Simulation summary

With r²SCAN, we obtain for interstitial O in Cs2Zr2O5 (C2/m) a binding energy of a single interstitial O atom of -0.03 eV, a change in cell volume induced by one extra oxygen atom of 5.9 Å^3 and a ΔM_tot of the cell on adding one O atom of 0.00 μB. With r2SCAN+rVV10, we obtain for Ca₂P₂Se₆ (P2₁/c, no. 14) a calculated minimum direct band gap of 2.46 eV. With VASP (HSE06, coarse mesh), we obtain for −1%-strained Ga₃InAs₄ a radiative B coefficient of 1.06 10⁻¹⁰ cm³/s, a log₁₀ C_eeh (direct) of -28.81 cm⁶/s and an energy of the lowest X or L valley above the Γ valley of 0.479 eV. Calculations on the (103) surface of BaPtGe3 (I4mm) with GGA-PBE yield a surface energy of 0.7 J/m2. With GGA-PBEsol, we obtain for Br₂Cd₂F₅Rb₃ (I4/mmm, no. 139) a ΔHf of -2.2 eV per atom. Calculations on a recoiling tin atom in +2%-strained GaAs with VASP (LDA) yield a minimum electron kinetic energy for displacement (E_min) of 422 keV, an EFP of 5.31 eV, an activation energy for return of 0.415 eV and a relaxation volume of the pair of 2.53 Å^3. With r²SCAN, we obtain for tetragonal Mn2Sb (P4/nmm) a ΔHf of -0.2 eV per atom. Experimentally, it has a formation enthalpy of -7.8 kcal/mol, or -0.113 eV/atom (298 K). Calculations on a crystal of GaAs with zinc doping of 10^19.5 per cm³, thermally annealed at 400 °C following 750 °C growth at anion share 0.6 under hydrogen at 10^−1 bar with our DFT code (r2SCAN) (remark: in holes, at the solubility limit) yield a log10 of the doping limit in cm⁻³ of 20.57. With our DFT code (r2SCAN), we obtain for ZnTe, doped with 10^18.35 cm⁻³ As, grown at 950 °C with anion share 0.42 a log10 of the free hole concentration p in cm⁻³ of 18.47, a log₁₀(solubility/cm⁻³) of 20.25 and a chemical potential excess over saturation of -0.896 eV. Calculations on O₃Rh₂ (Pbcn, no. 60) with r²SCAN yield a bulk elastic modulus of 263 GPa. With GGA-PBE, we obtain for AlLiPt₂ (Fm3̄m, no. 225) a ΔHf of -0.9 eV per atom. With r2SCAN+rVV10, we obtain for LaRu₂Si₂ (I4/mmm, no. 139) a calculated band-gap energy of 0.0 eV. As measured, it has a band gap of 0 eV (ThCr2Si2 type, a metal, no gap). With r²SCAN, we obtain for LuPaAsTe2 (Cmcm) a largest atom-resolved magnetic moment of 0.91 μB and a Fermi-level spin polarization magnitude of 64 %. With our DFT code (PBEsol), we obtain for Si: the Si(001) surface with 1 P and 2 H added, and 2 Si removed, structure 3b0d3c an energy relative to the initial configuration of -0.08 eV. With GGA-PBE, we obtain for As₂CeCsRh₅ (P4/mmm, no. 123) a calculated band-gap energy of 0.0 eV. Calculations on As₃LiSi₂ (Cc, no. 9) with HSE yield a calculated band-gap energy of 1.2 eV.